Formula & Space group & Theory & Result & measured \\
\hline
gamma-dicalcium germanate & - & r²SCAN, averaged at 300 K, over all directions & average hole effective mass 5.01 m_0 & - \\
Hf3ZrN4 & P63/mmc & GGA-PBEsol & modulus of rigidity (G) 172 GPa; Young's modulus of elasticity 429 GPa & - \\
monoclinic CaI$_4$Mn & C2/m & r²SCAN+rVV10 & total magnetic moment per atom 0.00 μ_B/atom & - \\
rhombohedral Ba$_3$(AsO$_4$)$_2$ (tribarium diarsenate) & R$\bar{3}$m & r²SCAN & crystallographic density D$_x$ 5.57 g cm⁻³; energy relative to competing phases -171 meV atom⁻¹; cohesive energy per atom 5.18 eV per atom & density = 5.612 g/cm³ (trigonal) \\
orthorhombic Al$_5$U & Cmmm & r²SCAN & volume 18.4 Å³/atom & - \\
orthorhombic SrAl$_2$S$_4$ (strontium thioaluminate) & Cccm & r²SCAN+U, at the ground state's structure & estimated E$_C$ − E_5d(Ce³⁺) 1.86 eV & - \\
tetragonal GaPdZr$_4$ (211) surface & I422 & r²SCAN & surface energy 1.69 J m-2 & - \\
Ta2Se3 & P21/m & r²SCAN+rVV10 & bulk modulus 86 GPa & - \\